Calculated properties

With PET-MAD-S 1.6 (machine-learned potential), we obtain for ordered Na0.5Li0.5AuPbTe2 (P2, monoclinic) an enthalpy of formation of -0.55 eV/atom. Calculations on Pt5Au (P4/mmm) with HSE yield an enthalpy of formation of 0.01 eV/atom.